Calculated properties

| crystal | symmetry | functional | average of the 10 shortest interatomic distances from the Ni site [Å] |
|---|---|---|---|
| intermetallic Pt2NiAgGa4 | Pm | PBEsol | 2.634 |